Calculated properties

Mg on Ga's site with added H near the interface of amorphous SiO2 on amorphous InGaZnO4 (2.7 Å into the amorphous InGaZnO4 from interface 1) was studied in HISS (remark: one site in one model; a metastable level in HSE06; the glass itself may hold the carrier; the same calculation in HSE06 missed its lab check), where its (+1/0) charge transition level above the a-InGaZnO₄ VBM equals 0.78 eV. N on O's site near the interface of amorphous Al2O3 on amorphous InGaZnO4 (0.6 Å into the amorphous InGaZnO4 from interface 2) was studied in r2SCAN (remark: one site in one model; the glass itself may hold the carrier; includes a wider rearrangement of the stack; an unsure charge correction; its depth differs with its charge; the same calculation in HSE06 missed its lab check), where its (+5/+1) charge transition level above the a-InGaZnO₄ VBM equals 0.81 eV. an O vacancy with added H and F near the a-HfO₂/a-InGaZnO₄ interface (0.0 Å deep in a-HfO₂, measured from interface 1) was studied in r2SCAN (remark: one site in one model; one charge is only metastable; the same calculation in HSE06 missed its lab check), where its (+2/0) charge transition level above the a-InGaZnO₄ VBM equals 3.15 eV.